Computed values

Within RPBE on r2SCAN geometries, Gaᵢ migration in tetragonal AlTiN₂ [I4₁/amd, #141] (an ordered alloy) (remark: not checked against measurements; a lower, disordered structure isn't counted) is found to have a diffusion barrier along [001] of 0.78 eV, a 3D migration barrier of 0.78 eV and a formation energy of the highest transition state for Ga migration, referenced to bulk Ga of 11.15 eV.

Within DFT (r2SCAN), Agᵢ migration in cubic W [Pm3̄n, #223] (remark: not checked against measurements; activation energies built on it missed their lab check) is found to have a 3D migration barrier of 0.41 eV.

Within PBEsol on r2SCAN geometries, Li diffusing by the vacancy mechanism in hexagonal TaN [P6̄2m, #189] (on Ta's site, paired with a vacancy of Ta) (remark: not checked against measurements; a structure wasn't relaxed in its final electronic state; activation energies built on it missed their lab check) is found to have an activation energy for migration within the (001) plane of 4.17 eV, an upper bound on the migration barrier for three-dimensional diffusion of 4.57 eV and a highest saddle-point energy for solute jumps, relative to the most stable solute–vacancy pair of 1.31 eV.

Within DFT (r2SCAN), Cu diffusing by the vacancy mechanism in cubic AlOs [Pm3̄m, #221] (on Os's site, paired with a vacancy of Os) (remark: not checked against measurements; an upper bound; activation energies built on it missed their lab check) is found to have a 3D migration barrier of 3.08 eV and a highest saddle-point energy for solute jumps, relative to the most stable solute–vacancy pair of 2.04 eV.